Calculated properties

orthorhombic CaO2H2 (space group Pmn21) / DFT (PBE) / mass density: 1.70 g cm⁻³ / ΔE vs. competing phases: 61 meV per atom / cohesion energy: 4.36 eV atom⁻¹; vs experiment: CaO2H2 (P-3m1): cohesive energy = 2097.9 kJ/mol, or 4.3487 eV per atom (298.15 K, enthalpy of atomisation at 298 K); CaO2H2 (portlandite, P-3m1): density = 2.24 g/cm³